First-principles data

crystal & space group & case & method & result \\
\hline
rhombohedral thallium tin telluride Tl$_{2}$SnTe$_{2}$ & R$\bar{3}$m, rhombohedral & - & r2SCAN+rVV10 & volumetric mass density 7.79 g cm⁻³; formation energy ΔE$_{cp}$ relative to the most competing phases 20 meV atom⁻¹; E$_{coh}$ 2.94 eV atom⁻¹ \\
hexagonal cesium gold sulfide CsAu$_{3}$S$_{2}$ & P6$_{3}$/mmc, hexagonal & - & HSEsol & computed energy band gap 2.1 eV \\
monoclinic silver phosphide Ag$_{3}$P$_{11}$ & Cm, monoclinic & - & GGA-PBE & formation enthalpy -0.1 eV atom⁻¹ \\
rhombohedral CsPF$_{6}$ & R$\bar{3}$m, rhombohedral & - & an optimally tuned hybrid (PBE-based, with a spin-orbit correction) & excess of the minimum direct energy gap over E$_{g}$ as predicted by the optimally tuned hybrid 0.00 eV \\
monoclinic iron niobium chloride FeNbCl$_{6}$ & C2, monoclinic & - & r2SCAN+U & formation enthalpy -1.4 eV atom⁻¹ \\
orthorhombic potassium platinum phosphide K$_{2}$PtP$_{2}$ & Cmcm, orthorhombic & gap: HSE06, wavelength: 589, thickness: 500 & r2SCAN+rVV10 with independent particles and HSE06's gap, at long wavelengths & static refractive index in the independent-particle approximation 2.92; static birefringence Δn (IPA) 0.891 \\
BaMn(CO3)F2 & P63/m & - & r²SCAN & largest local moment 4.10 μ_B; saturation magnetization 0.00 T; lowest energy among non-FM spin configurations, referenced to FM -12 meV per magnetic atom \\
Li4Cu2Se3 & I4/mmm & - & r2SCANh & volume per atom 17 Å3/atom \\
monoclinic intermetallic MnNi$_{3}$CuGa & C2, monoclinic & - & r²SCAN & volume per atom 12 Å3/atom \\
orthorhombic lutetium gallium aluminum oxide Lu$_{2}$GaAlO$_{6}$ & Ibca, orthorhombic & - & HSE & formation enthalpy -3.1 eV atom⁻¹ \\
orthorhombic nickel manganese germanide Ni$_{2}$MnGe & Pmma, orthorhombic & - & r²SCAN & G-modulus 59 GPa; Young modulus 158 GPa \\
rhombohedral nickel manganese oxide NiMn$_{3}$O$_{8}$ & R$\bar{3}$m, rhombohedral & - & r2SCAN+U & largest local moment 2.69 μ_B; saturation magnetization 0.00 T; lowest energy among non-FM spin configurations, referenced to FM -3 meV per magnetic atom \\
trigonal copper nickel chloride CuNi$_{2}$Cl$_{7}$ & P$\bar{3}$, trigonal & - & r²SCAN & computed energy band gap 0.3 eV \\
cubic intermetallic LuTl & Pm$\bar{3}$m, cubic & - & r²SCAN & magnetization M 0.0 μ_B/atom \\
Na3Fe2O4 & C2221 & - & HSE & E$_{g}$^HSE06 1.90 eV \\
orthorhombic lanthanum cobalt hydride LaCoH$_{5}$ & Immm, orthorhombic & - & r²SCAN & volumetric mass density 5.37 g cm⁻³; formation energy ΔE$_{cp}$ relative to the most competing phases 27 meV atom⁻¹; E$_{coh}$ 3.38 eV atom⁻¹ \\
monoclinic gadolinium tungsten boride GdWB$_{2}$ & C2/m, monoclinic & - & r²SCAN & largest local moment 7.02 μ_B; saturation magnetization 1.55 T; magnitude of the spin polarisation P at the Fermi energy 8 %; lowest energy among non-FM spin configurations, referenced to FM 2 meV per magnetic atom \\
monoclinic sodium chromium titanium oxide Na$_{3}$Cr$_{3}$Ti$_{2}$O$_{10}$ & Cm, monoclinic & - & r²SCAN & largest local moment 2.36 μ_B; saturation magnetization 0.00 T; lowest energy among non-FM spin configurations, referenced to FM -29 meV per magnetic atom \\
CoWN2 & P63/mmc & - & HSE & computed energy band gap 0.6 eV \\
LiGaH4 & P3121 & - & HSE & computed direct gap E$_{g}$^dir 6.66 eV \\
tetragonal LaOHSe & P4/nmm, tetragonal & - & r²SCAN & formation enthalpy -2.2 eV atom⁻¹ \\
rhombohedral barium bismuth niobium oxide Ba$_{2}$BiNbO$_{6}$ & R$\bar{3}$, rhombohedral & NSP calculation & r²SCAN & volumetric mass density 7.08 g cm⁻³; E$_{coh}$ 5.68 eV atom⁻¹ \\
NaPt4Bi & F-43m & - & r²SCAN & formation enthalpy -0.3 eV atom⁻¹ \\
Cs2O & Pnma & - & HSE06, on r2SCAN+rVV10's cells & pressure coefficient of the HSE06 band gap 370.0 meV per GPa \\